Calculated properties

Within GGA-PBEsol, Ag2Sn2SiGeSe8 [C2] (-2% biaxial strain in the (010) plane) is found to have a density of electronic states g(E) within roughly 0.4 eV on either side of the Fermi level of 0.359 states/eV per atom, a strain energy of 0.918 meV atom⁻¹ and a mean biaxial stress (tension positive) of -0.279 GPa. Within SCAN, Y2ZnSb4 [P-4m2, tetragonal] (remark: doubtful: it includes the strain energy of another functional's geometry) is found to have a formation energy from the elements of -0.76 eV/atom. Au2AgSb [P4/mmm, tetragonal] was studied in GGA-PBEsol (remark: without LO-TO splitting), where its ω_max(Γ) equals 174 1/cm. Within r²SCAN, In2ScAl5N8 [Cm, monoclinic] is found to have a cell volume per atom of 12.1 Å3/atom.